First-principles data

At the HSE06 on r²SCAN geometries level, an O atom (bonded to 1 In, 1 Ga and 2 Zn; 3.72 Å from the defect) at interstitial H (charge -1; as a hydroxyl; nearest metals Zn at 2.3 Å, Ga at 2.4 Å, Zn at 2.6 Å, Ga at 2.7 Å and Zn at 2.7 Å) in InGaZnO4 in the amorphous phase (remark: such values missed their lab check; a learned potential made the glass; the structure isn't a minimum in HSE06; it may ionize in a larger cell; metals trap two of the electrons, and in HSE06 such forms are almost never as stable as charge +1; includes a lasting rearrangement of the glass) shows a ¹⁷O NMR quadrupolar coupling parameter C_Q of 1.95 MHz.